Computed values

compound; case; theory; remark; result
IrF adsorbed on Ir(111) precovered with 3.9 C per nm²; 1.03 nm² cell; rev-vdW-DF2; the search may have missed a lower arrangement of the layer; "shortest Ir(adsorbate)–Ir(surface) bond length 2.60 Å; intra-adsorbate Ir–F bond length 1.88 Å"
underdense amorphous InGaZnO4 of density 5.53 g/cm³; "O atom (bonded to 1 In and 2 Ga; 3.36 Å from the defect) at interstitial H (charge -1; as H on metal; nearest metals Ga at 1.7 Å, Ga at 2.0 Å, Zn at 2.9 Å, Ga at 2.9 Å and Ga at 3.4 Å)"; DFT-r2SCAN; "not checked against measurements; a learned potential made the glass; usually not the lowest form at this charge; includes a lasting rearrangement of the glass; without the cell's charged background, about 0.2 eV higher per unit of positive charge; with the core hole its sign may differ"; "ΔEB(O 1s, initial state) with respect to the pristine-film O average -0.19 eV; initial-state contribution to the O 1s binding energy shift, referenced to the same atom with no defect present 0.26 eV"